Calculated properties

LaRhGa11 in C2/m by DFT-r2SCAN -> nearest neighbours (Ga–Ga) 2.58 Å, nearest neighbours (Rh–Ga) 2.58 Å, nearest neighbours (La–Ga) 3.31 Å
EuPd3 in Pm-3m by DFT-r2SCAN -> nearest neighbours (Eu–Pd) 2.94 Å
Cr3GaC in Cmcm by DFT-r2SCAN -> nearest neighbours (Cr–C) 1.96 Å, nearest neighbours (Cr–Ga) 2.57 Å
ScNb3Sn2C2 in P3m1 by DFT-r2SCAN -> nearest neighbours (Nb–C) 2.20 Å, nearest neighbours (Sc–C) 2.27 Å, nearest neighbours (Nb–Sn) 2.98 Å